First-principles data

LuSi2NbO8 (space group I-4m2), +3.6% biaxial strain in the (100) plane by PBEsol => lattice constant c 6.140 Å, density 5.527 g/cm³, mean distance to the nearest neighbour 1.729 Å, shortest distance from O to its first shell of neighbours 1.650 Å, longest distance from O to its first shell of neighbours 1.672 Å, strain normal to the (100) plane -1.745 %
Ge2SbGaSe5 (space group P3m1) by rev-vdW-DF2 => volume 23.5 Å³/atom
GeBiSbS4 (space group I-4m2), at 6 GPa by PBEsol => lattice constant a 5.353 Å, lattice constant c 10.42 Å, density 5.912 g/cm³, mean distance to the nearest neighbour 2.623 Å, shortest distance from Bi to its first shell of neighbours 2.677 Å, longest distance from Bi to its first shell of neighbours 2.760 Å
Ta3TiC4 (space group Pmmm), [010] axis strained uniaxially by -1.5% by PW91 (remark: doubtful: the k-mesh, or the interpolation on it, may be too coarse) => density of states within about 0.2 eV of the Fermi level 0.333 states/eV per atom